First-principles data

When p-type transport in cubic Ho₃AlC (Pm3̄m, #221) is calculated with r2SCAN+SOC (remark: The undoped crystal's own electrons and holes change the coefficient by 10 μV/K or more up to 10²⁰ per cm³ at 300 K, up to 10²¹ at 600 K and up to 10²¹ at 900 K, and the second set's often at heavier doping and lower temperature too. Those values, of which some even have their sign reversed, hang on the overlap, and on giving electrons and holes the same relaxation time. r2SCAN can close a real gap. In the DFT code and without spin-orbit coupling, HSE06 gives these bands no gap), the (S²σ/τ)_max at room temperature is 8.0 ×10¹⁰ W/(m K² s), the (S²σ/τ)_max at T = 600 K is 21 ×10¹⁰ W/(m K² s) and the (S²σ/τ)_max at T = 900 K is 21 ×10¹⁰ W/(m K² s).